Simulation summary

Formula	Case	Method	Remark	Square of the thickness-mode electromechanical coupling factor k_t [%]
wurtzite AlN with Zn on 8.33% of the cation sites and Si on 8.33% of the cation sites	(0001) film at +2% biaxial strain, one quasi-random Al40Zn4Si4N48 cell	DFT-r2SCAN	the same calculation in r2SCAN+rVV10 missed its lab check	9.5
wurtzite GaN with Mg on 12.5% of the cation sites and Zr on 12.5% of the cation sites	stress-free, one quasi-random Ga36Mg6Zr6N48 cell	DFT (LDA)	not checked against measurements	9.7
wurtzite AlN with Mg on 16.7% of the cation sites and Si on 16.7% of the cation sites	(0001) film at 0% biaxial strain, one quasi-random Al32Mg8Si8N48 cell	r²SCAN+rVV10	this method missed its lab check	6.8
magnesium- and tantalum-codoped wurtzite AlN, with 25% and 12.5% of cation sites occupied, respectively	(0001) film, in-plane biaxial strain +2%, a single quasi-random Al30Mg12Ta6N48 configuration	DFT (LDA)	the same calculation in r2SCAN+rVV10 missed its lab check	37.4
calcium- and silicon-codoped wurtzite GaN, with 16.7% and 16.7% of cation sites occupied, respectively	zero external stress, random alloy modelled by one Ga32Ca8Si8N48 SQS	DFT-HSE06	not checked against measurements; functionals disagree widely	0.9
La-doped wurtzite AlN with La on 33.3% of cation sites	(0001) film, in-plane biaxial strain +3%, a single quasi-random Al32La16N48 configuration	DFT-PBEsol	the same calculation in r2SCAN+rVV10 missed its lab check	6.5
zinc- and silicon-codoped wurtzite GaN, with 25% and 25% of cation sites occupied, respectively	zero external stress, random alloy modelled by one Ga24Zn12Si12N48 SQS	DFT-HSE06	not checked against measurements	1.6
wurtzite Al0.75Sc0.25N with Zn on 2.08% of the cation sites and Si on 2.08% of the cation sites	stress-free, one quasi-random Al34Sc12SiZnN48 cell	r²SCAN+rVV10	this method missed its lab check	14.5
lithium- and aluminum-codoped wurtzite ZnO, with 16.7% and 16.7% of cation sites occupied, respectively	zero external stress, random alloy modelled by one Zn32Li8Al8O48 SQS	DFT-PBEsol	not checked against measurements	9.0
Zn-doped wurtzite BeO with Zn on 33.3% of cation sites	zero external stress, random alloy modelled by one Be32Zn16O48 SQS	DFT-PBEsol	not checked against measurements	1.6
beryllium- and zirconium-codoped wurtzite AlN, with 12.5% and 12.5% of cation sites occupied, respectively	zero external stress, random alloy modelled by one Al36Be6Zr6N48 SQS	DFT-HSE06	the same calculation in r2SCAN+rVV10 missed its lab check; linear only in small fields; linear only in small strains; functionals disagree widely	5.7
wurtzite AlN with Ca on 8.33% of the cation sites and Si on 8.33% of the cation sites	(0001) film at +2% biaxial strain, one quasi-random Al40Ca4Si4N48 cell	DFT (LDA)	the same calculation in r2SCAN+rVV10 missed its lab check	14.4
B-doped wurtzite Al0.75Sc0.25N with B on 2.08% of cation sites	zero external stress, random alloy modelled by one Al35Sc12BN48 SQS	DFT-r2SCAN	the same calculation in r2SCAN+rVV10 missed its lab check	15.0
wurtzite Al0.75Sc0.25N with Zn on 8.33% of the cation sites and O on 8.33% of the anion sites	zero external stress, random alloy modelled by one Al32Sc12Zn4N44O4 SQS	DFT-PBEsol	the same calculation in r2SCAN+rVV10 missed its lab check	19.2
wurtzite-phase AlN in which 25% of the cations are replaced by magnesium and 25% by zirconium, with the substituents filling neighboring basal cation layers one by one	Al24Mg12Zr12N48 periodic cell, no epitaxial constraint, relaxed lattice	DFT-HSE06	the same calculation in r2SCAN+rVV10 missed its lab check	9.7
wurtzite Ga0.75Sc0.25N with B on 12.5% of the cation sites	stress-free, one quasi-random Ga30Sc12B6N48 cell	r²SCAN+rVV10	not checked against measurements	12.4
wurtzite Al0.67Sc0.33N with Ti on 6.25% of the cation sites and compensating vacancies on 2.08% of the cation sites	stress-free, one quasi-random Al28Sc16Ti3N48 cell	DFT-PBEsol	the same calculation in r2SCAN+rVV10 missed its lab check	33.4
magnesium- and silicon-codoped wurtzite GaN, with 12.5% and 12.5% of cation sites occupied, respectively	zero external stress, random alloy modelled by one Ga36Mg6Si6N48 SQS	DFT-PBEsol	not checked against measurements	2.1
wurtzite Al0.75Sc0.25N:Ca (18.8% of cation sites) with compensating N vacancies (6.25% of N sites)	zero external stress, random alloy modelled by one Al27Sc12Ca9N45 SQS	DFT-r2SCAN	the same calculation in r2SCAN+rVV10 missed its lab check	21.1
calcium- and silicon-codoped wurtzite AlN, with 25% and 25% of cation sites occupied, respectively	zero external stress, random alloy modelled by one Al24Ca12Si12N48 SQS	DFT-PBEsol	the same calculation in r2SCAN+rVV10 missed its lab check; functionals disagree widely	6.1
wurtzite GaN:Ge with 12.5% cation-site substitution and 4.17% of cation sites vacant for charge compensation	zero external stress, random alloy modelled by one Ga40Ge6N48 SQS	DFT (LDA)	not checked against measurements	1.9
wurtzite AlN with Be on 8.33% of the cation sites and Zr on 8.33% of the cation sites	stress-free, one quasi-random Al40Be4Zr4N48 cell	r²SCAN+rVV10	this method missed its lab check	9.0
calcium- and hafnium-codoped wurtzite AlN, with 16.7% and 16.7% of cation sites occupied, respectively	(0001) film, in-plane biaxial strain +3%, a single quasi-random Al32Ca8Hf8N48 configuration	DFT-r2SCAN	the same calculation in r2SCAN+rVV10 missed its lab check	21.8
wurtzite AlN with Ca on 16.7% of the cation sites and Ti on 16.7% of the cation sites	(0001) film at -1% biaxial strain, one quasi-random Al32Ca8Ti8N48 cell	DFT (LDA)	the same calculation in r2SCAN+rVV10 missed its lab check	7.6
B-doped wurtzite Al0.67Sc0.33N with B on 16.7% of cation sites	zero external stress, random alloy modelled by one Al24Sc16B8N48 SQS	r²SCAN+rVV10	this method missed its lab check	17.2
magnesium- and tin-codoped wurtzite AlN, with 25% and 25% of cation sites occupied, respectively	zero external stress, random alloy modelled by one Al24Mg12Sn12N48 SQS	DFT-r2SCAN	the same calculation in r2SCAN+rVV10 missed its lab check	8.1
Y-doped wurtzite AlN with Y on 25% of cation sites	zero external stress, random alloy modelled by one Al36Y12N48 SQS	DFT-PBEsol	the same calculation in r2SCAN+rVV10 missed its lab check	13.0
wurtzite Al0.67Sc0.33N with Y on 8.33% of the cation sites	stress-free, one quasi-random Al28Sc16Y4N48 cell	DFT-HSE06	the same calculation in r2SCAN+rVV10 missed its lab check	22.6
wurtzite-type Al0.75Sc0.25N with charge-balanced vacancy concentrations of 2.08% on the cation sublattice and 2.08% on the N sublattice	zero external stress, random alloy modelled by one Al35Sc12N47 SQS	DFT (LDA)	the same calculation in r2SCAN+rVV10 missed its lab check	24.7
Lu-doped wurtzite GaN with Lu on 16.7% of cation sites	(0001) film, in-plane biaxial strain +1%, a single quasi-random Ga40Lu8N48 configuration	r²SCAN+rVV10	not checked against measurements	7.0
wurtzite AlN with Ga on 12.5% of the cation sites and Gd on 12.5% of the cation sites	stress-free, one quasi-random Al36Ga6Gd6N48 cell	DFT-PBEsol	the same calculation in r2SCAN+rVV10 missed its lab check	7.7
magnesium- and tin-codoped wurtzite AlN, with 4.17% and 4.17% of cation sites occupied, respectively	zero external stress, random alloy modelled by one Al44Mg2Sn2N48 SQS	DFT-HSE06	the same calculation in r2SCAN+rVV10 missed its lab check	7.4